Simulation summary

Within harmonic transition-state theory on optB88-vdW//rev-vdW-DF2, the reaction Ru(EtCp)(dmpd)* → Ru(CH3C(CH2)CHC(CH2)CH2)(EtCp)* + H* on Ru(10-15) (dmpd: 2,4-dimethylpentadienyl) (remark: the same calculation in rev-vdW-DF2 missed its lab check on barriers; the barrier may be far too high, as the path may not begin at the reactant's lowest pose) is found to have a log10 of the forward rate constant in s⁻¹ at 200 °C of 1.3, a log10 of the forward rate constant in s⁻¹ at 300 °C of 3.3, a log10 of the forward rate constant in s⁻¹ at 400 °C of 4.8, a log10(k_rev/s⁻¹) at 300 °C, per site at unit coverages of -8.7 and a log10 of the reactive sticking coefficient at 300 °C of 0.0.

Within harmonic transition-state theory on r²SCAN+rVV10//rev-vdW-DF2, the step in which adsorbed CHC(C)O and adsorbed O react to give adsorbed CC(C)O and adsorbed OH on Mo(111) (remark: the same calculation in rev-vdW-DF2 missed its lab check on barriers) is found to have a base-10 logarithm of the per-site forward rate constant in s⁻¹ at 200 °C and unit coverages of -7.1, a base-10 logarithm of the per-site forward rate constant in s⁻¹ at 300 °C and unit coverages of -3.5, a base-10 logarithm of the per-site forward rate constant in s⁻¹ at 400 °C and unit coverages of -1.0 and a log10(k_rev/s⁻¹) at 300 °C, per site at unit coverages of 4.5.